DFT results

## Sc₂Ge(001) surface in P4/nmm, 14.8 Å thick film
HSE03 results
theoretical bandgap energy: 0.00 eV